Within transition-state theory on rev-vdW-DF2//r2SCAN+rVV10, isopropoxodimethylaluminium adsorbed on a full inhibitor layer of bis(dimethylamino)dimethylsilane (bound by SiMe2(NMe2)2 → SiC4H12N* + C2H6N*; 1.3 per nm²), less one molecule per cell, on bare tungsten(110) (A = 1.48 nm², P = 10 Pa) (remark: not checked against measurements; with estimated vibrations) is found to have a log10 of the equilibrium fractional coverage by the intact molecule, ignoring reactions (250 °C) of 0.0. Within HSE06 (partly with r2SCAN force constants) + T-matrix and Boltzmann transport, substitutional As in c-Si (charge state +1, free-carrier scattering neglected, defect concentration 1 × 10²⁰ cm⁻³, T = 300 K, RTA) (remark: the same calculation in r2SCAN missed its lab check on dopants that give free carriers) is found to have a phonon frequency (below which 50% of the heat is carried) of 1.7 THz and a phonon mean free path (below which 50% of the heat is carried) of 1400 nm. the gas-phase dissociation (CF3)2C=CH2⁺ → CF3CCH2⁺ + CF3 (parent molecule: hexafluoroisobutene) was studied in ωB97M-V//ωB97X-D3(BJ) (remark: not checked against measurements), where its dissociation energy at 0 K equals 2.40 eV. Within r2SCAN+rVV10, Sr-substituted polar orthorhombic HfO2 with Sr on 3.12% of cation sites and 1.56% of the O sites vacant to compensate it (zero stress, one Hf31SrO63 special quasirandom structure (SQS)) is found to have a mean Born effective charge of Sr of 2.65 e, a mean Born effective charge of Hf of 5.17 e and a mean Born effective charge of O of -2.59 e. Within r2SCAN with HSE06 band edges, Si in an interstitial position in rutile MgF2 (each chemical potential set to the energy per atom of the pure element) (remark: a lower state may be missing; an unsure finite-size correction; the guest may have taken a host atom's site; not checked against measurements) is found to have a formation energy with Fermi level in mid gap of 4.02 eV and a most stable charge with Fermi level in mid gap of 2 e. Li2AgGe (R-3m) (r2SCAN structure) was studied in DFT (r2SCAN), where its mean Fermi velocity equals 9.34 ×10⁵ m/s. Within r2SCAN on r2SCAN+rVV10 geometries, a Cl atom (in AlCl2; bonded to Al) of reacted AlCl3 (split into AlCl2 (on Al and F) and Cl (on Al)) on AlN(0001) slab with three F adatoms per four first-layer Al atoms (coverage 1.00 × 10¹⁴ cm⁻²) (remark: the slab has an unscreened polarization field; other products may be lower) is found to have a Bader charge of Cl (ground state) of -0.75 e, a Bader charge of Cl (with the core hole, counting its charge) of 0.09 e and an adsorbate's gain of Bader electrons with the core hole (which overstates the charge transfer) of 0.12. gaseous GaMe2(NHMe) (name: dimethyl(methylamido)gallium) was studied in B2GP-PLYP-D3(BJ)//ωB97X-D3(BJ) (remark: not checked against measurements; the ion is at best metastable), where its adiabatic electron affinity equals -0.33 eV and its anion vertical detachment energy equals 0.45 eV. Within DFT-PBEsol, an individual Cu atom on the (10-10) surface of Ru is found to have a distance to the nearest Ru atom (at the easiest hop's saddle) of 2.33 Å, a height above the clean surface's outermost atom (at the easiest hop's saddle) of 1.54 Å, a Bader charge (at the easiest hop's saddle) of 0.06 e and a magnitude of its Hirshfeld spin moment (at the easiest hop's saddle) of 0.00 μB. Substitutional B on the O site in YAG (Y3Al5O12) (Ia-3d) was studied in DD-RSH-CAM (remark: this charge state isn't settled), where its distance from the B atom to its nearest neighbour, O (charge +5) equals 1.44 Å, its displacement of the B atom from the lattice site (charge +5) equals 2.43 Å, its distance from the B atom to its nearest neighbour, O (charge +3) equals 1.46 Å, its displacement of the B atom from the lattice site (charge +3) equals 1.59 Å, its distance from the B atom to its nearest neighbour, O (charge +2) equals 1.50 Å and its displacement of the B atom from the lattice site (charge +2) equals 1.28 Å. hydrolysis of the Ge–O bond in the GeO2 cluster model Ge(OH)2F-OGe(OH)3 by H2O in aqueous solution (extra explicit H2O: 3, medium: pure water, mechanism: associative) was studied in r2SCAN-D4/SMD//B3LYP-D4 (remark: this method missed its lab check; in ωB97M-V/SMD it lies below a neighboring minimum, so is no barrier from that side), where its Gibbs energy of the second transition state relative to the separated reactants (H transfer, 25 °C) equals -16.8 kJ/mol. Within ωB97M-V//PBE0-D3(BJ), the gas-phase reaction Sn(OiPr)2 → Sn(OiPr) + OiPr (remark: not checked against measurements) is found to have a bond dissociation enthalpy at 298 K of 346.7 kJ/mol, a Gibbs energy of reaction at 298 K and 1 bar of 293 kJ/mol, a Gibbs energy of reaction at 500 K and 1 bar of 253 kJ/mol and a Gibbs energy of reaction at 700 K and 1 bar of 214 kJ/mol. Within optB88-vdW//rev-vdW-DF2, H abstraction from Si2H6* forming SiH3SiH2* and H* on Ir(111) functionalized with 3.1 acac per nm² (1.61 nm² cell, acac: acetylacetonate) (remark: the same calculation in rev-vdW-DF2 missed its lab check on clean surfaces' barriers; the layer has a lower arrangement that the search missed; the barrier may be too high, as the path starts above the reactants' lowest state; the layer rearranges into a higher form than its reference, and a lower one may exist; the search may have missed a lower arrangement of the layer; the saddle is mainly another motion than the bond's breaking) is found to have an energy of the transition state relative to the gas-phase reactant of 0.24 eV. Within PBE0-D3(BJ) on r2SCAN+rVV10 geometries, one CO molecule in ordinary-density a-SiO2 constructed with a bond-switching algorithm (remark: not checked against measurements; the glass is a bond-switching model) is found to have a barrier to permeation (highest point of the easiest path through the glass, relative to the free gas, median over 5 cells) of 0.72 eV and a barrier to diffusion (highest point of the easiest path through the glass, relative to the lowest site, median over 5 cells) of 1.01 eV. the cleavage of the Si–O bond in the borosilicate glass model cluster SiF3–OB(OH)2 by aqueous HF in the presence of H3O⁺ (reactants plus 3 explicit H2O, preformed etchant complex conc. 1 M, associative mechanism) was studied in ωB97M-V/SMD//B3LYP-D4 (remark: this method missed its lab check; a structure keeps a stray imaginary mode), where its Gibbs energy of the second transition state relative to the separated reactants (Si-O forms and H transfer, 25 °C) equals 29.9 kJ/mol. Within hybrid DFT (HSE06), a vacancy of Al in α-Al2O3 (R-3c) (charge +3, spin 2, about C1 symmetry, nucleus: O with 4 Al at 1.87 to 1.99 Å, 2.31 Å from the atom with the most spin) (remark: a lower, rearranged state exists; the state is in doubt; the ground state is unsure) is found to have a principal ¹⁷O hyperfine value (smallest in size) of -0.96 MHz, a principal ¹⁷O hyperfine value (middle in size) of -1.07 MHz, a principal ¹⁷O hyperfine value (largest in size) of -18.8 MHz and a core-polarization part of the isotropic ¹⁷O hyperfine coupling of 4.85 MHz. An O atom (bonded to 1 In and 2 Ga; to 2 In and 2 Ga without the defect; 3.62 Å from the defect) at interstitial H (charge +1; as a hydroxyl; nearest metals In at 2.5 Å, In at 2.7 Å, In at 2.7 Å, In at 2.9 Å and Ga at 2.9 Å) in amorphous oxide with a metal composition of In:Ga:Zn = 3:2:1 was studied in DFT (r2SCAN) (remark: such values missed their lab check; a learned potential made the glass), where its quadrupole coupling C_Q of ¹⁷O equals 3.92 MHz and its field-gradient asymmetry η equals 0.46. the aqueous-phase reaction of H2O with Si(SiH3)2F-SiH3 (Si cluster model) that breaks the Si-Si bond (extra explicit H2O: 3, medium: pure water, mechanism: associative) was studied in PBE0-D3(BJ)/SMD//B3LYP-D4 (remark: this method missed its lab check), where its Gibbs energy barrier at 25 °C (largest rise from the reactants or any minimum reached first) equals 100.8 kJ/mol and its log10 of the Eyring rate per bond in s⁻¹ (25 °C, in pure water) equals -4.9. Hf(OEt)4 adsorbed on bare β-Mo2N(001) (adsorbed without dissociation, 0.69/nm²) was studied in rev-vdW-DF2 (remark: the surface is metastable, as it has a lower form), where its shortest bond from adsorbate O to surface Mo equals 2.16 Å. Within DFT-PBEsol, Si at the Rh/α-Al2O3 coincidence phase boundary, (111) plane of Rh against the Al-terminated (0001) plane of α-Al2O3 (areal solute density 1/0.75 nm⁻², commensurate 3:1 surface cells, θ = 30°, ε(Al2O3) = -2.2%, -2.2%) (remark: not checked against measurements; an idealized interface, with no sites tried inside the Al2O3; the cell's two interfaces act on each other across the thin layer) is found to have a segregation energy from a substitutional site in bulk Rh (negative if bound) (most stable site) of -0.41 eV. polar orthorhombic (Pca21) Hf0.5Zr0.5O2 with Ti on 6.25% of the cation sites ((001) film at -1% biaxial strain, one quasi-random Hf15Zr15Ti2O64 cell, uniform polarization reversal with oxygen crossing the cation planes, through Pbcm) was studied in r2SCAN+rVV10 (remark: this method missed its lab check; real films switch at far lower fields), where its intrinsic coercive field from the path's steepest slope (forward) equals 15.0 MV/cm and its intrinsic coercive field from the path's steepest slope (backward) equals 15.1 MV/cm. the electron-impact fragmentation of AlCl2(NH3) gas into the cation AlCl(NH3)⁺ and the atomic anion Cl⁻ was studied in r2SCAN-D4//ωB97X-D3(BJ) (remark: not checked against measurements), where its thermochemical threshold energy at 0 K equals 7.43 eV. a cluster of 4 Al atoms on a 1L h-BN sheet (lowest-lying isomer found, unreacted with the support) was studied in r2SCAN+rVV10 (remark: this method missed its lab check), where its binding energy per atom against isolated adatoms (positive if bound) equals 1.46 eV, its energy to detach one atom as an isolated adatom equals 2.17 eV, its energy per atom relative to the bulk metal equals 1.98 eV, its binding energy per atom against free atoms (positive if bound) equals 1.76 eV and its energy to split into adsorbed clusters of 2 and 2 atoms equals 2.72 eV. the aqueous cleavage of the Si-O bond of SiF2-O in the ring SiF2O(SiH2O)3 (a cluster model of SiO2) by HF2⁻ (associative attack at 1 molar etchant, with 3 more water molecules included explicitly) was studied in ωB97M-V/SMD//B3LYP-D4 (remark: this method missed its lab check), where its Gibbs energy of the fourth transition state relative to the separated reactants (Si-O breaks, 25 °C) equals -1.4 kJ/mol and its Gibbs energy of the product complex relative to the separated reactants (25 °C) equals -19.1 kJ/mol. Within CCSD(T)//ωB97X-D3(BJ), gaseous CoO2 (name: cobalt dioxide) (remark: not checked against measurements; lacks the spin-orbit correction) is found to have an anion vertical detachment energy of 3.54 eV. Within r2SCAN+rVV10, the coincidence interface of Cu(001) with TiN(001) (domain-matched at 13:9 surface unit cells, 33.7° twist, TiN carrying strains of 1.5% and 1.5%) (remark: not checked against measurements; an idealized interface) is found to have a work of cleaving inside the Cu, leaving its interfacial layer attached of 3.42 J/m². gaseous Zr(SiH3)4 (name: tetrakis(silyl)zirconium) was studied in ωB97M-V//ωB97X-D3(BJ), where its change in the cation's energy on relaxing from the neutral's geometry (the cation is rearranged) equals -2.97 eV and its change in the anion's energy on relaxing from the neutral's geometry equals -0.33 eV. Within CCSD(T)//PBE0-D3(BJ), the gas-phase reaction SiH2(NHtBu)2 → Si(NHtBu)2 + H2 is found to have a reaction enthalpy at 298 K of 127.3 kJ/mol. Within r2SCAN-D4//ωB97X-D3(BJ), dissociative ionization of gaseous C2H3Cl into CH2CCl + H⁺ + 2 e⁻ by electron impact (parent molecule: chloroethylene) is found to have a thermochemical threshold energy at 0 K of 17.97 eV. Zr on W's site beside O on Se's site in free-standing monolayer 2H-WSe2 was studied in r2SCAN+rVV10, where its most stable charge with Fermi level in mid gap equals -1 e. cyclo[CH2CH2CH2CH2CH2CH2]* → cyclo[CH2CH2CH2CH2CH2CH]* + H* on Rh(111) was studied in rev-vdW-DF2 (remark: this method missed its lab check), where its activation barrier from the adsorbed reactant equals 0.64 eV and its energy of the transition state relative to the gas-phase reactant equals -0.09 eV. Within RPBE on r2SCAN geometries, Co in solid solution in trigonal V2N (P-31m) (chemical potentials bounded by the elemental phases or spontaneous vacancy formation, competing compounds not considered) (remark: the same calculation in r2SCAN missed its lab check; this route is in doubt) is found to have an equilibrium activation energy of diffusion by V vacancies, from its most stable site (V-rich) of 4.59 eV and an equilibrium activation energy of diffusion by V vacancies, from its most stable site (N-rich) of 3.32 eV.